Computed values

With MACE-MPA-0 (machine-learned potential), we obtain for C replacing N (C_N) in WC-type NbN (space group P-6m2) (biaxial ε∥ = +1.5% on (0001), doping level 1/18) an energy of substitution of 2.10 eV.
With DFT-r2SCAN, we obtain for a neutral vacancy on the F sublattice (V_F) in La2SbF2Cl (space group P4mm) (supercell size: 24 atoms) a total magnetic moment per cell of 1 μB and a largest single-site spin moment (m_max) of 0.060 μB.
With DFT-PBE, we obtain for the hafnium zirconium nitride HfZr2N3 (space group I4/mmm) an electronic density of states near the Fermi level (within about 0.2 eV) of 0.317 states/eV per atom.
With DFT-PBEsol, we obtain for Se replacing As (Se_As) (next to 2 Cd and 2 Sb) in Cd2SbTaAs4 (space group Pmm2) (on 1 of 16 sublattice sites) a lattice volume change on a per-atom basis of -2.000 %.
With DFT-PBE, we obtain for CsRbScInF6 (space group F-43m) an electron band mass of 1.00 m₀.
Calculations on a neutral vacancy on the As sublattice (V_As) (next to 4 In) in InGaNAs (space group P3m1) (32 atoms per supercell, pure elements as reference) with DFT-PBEsol (remark: doubtful) yield a defect formation energy of 0.12 eV.
Calculations on an ultrathin sheet of MoSSe with DFT-r2SCAN yield a unit-cell parameter a of 3.250 Å, a lattice parameter b of 5.625 Å and a thickness between the outermost atoms of 3.345 Å.
With PBE+D3(BJ), we obtain for an ultrathin sheet of VAsBr (space group P3m1) (number of layers: 1) a ΔHf of -0.22 eV atom⁻¹.
Calculations on Ga substituting for Mg in MgZnSe2 (space group P3m1) (11.1% Ga) with DFT-HSE06 (remark: doubtful) yield a total magnetic moment per cell of 1 μB.
With DFT-PBEsol, we obtain for neutral Li on the Al site (Li_Al) in tetragonal γ-LiAlO2 (supercell size: 32 atoms) an average outward displacement of the defect's nearest neighbors of 0.139 Å and a maximum atomic displacement in the host lattice of 0.203 Å.
With DFT (LDA), we obtain for a (010)-oriented SnSiO4 surface (space group Cmmm) (thickness t = 13.0 Å) a CBM depth below vacuum of 6.31 eV.
Calculations on neutral Si on the Ge site (Si_Ge) (site 5 of 5) in SiGe (space group Imm2) (30-atom simulation cell, Si-rich chemical potentials) with DFT-PBE (remark: doubtful: it includes the strain energy of another functional's geometry) yield a defect formation energy of 0.00 eV.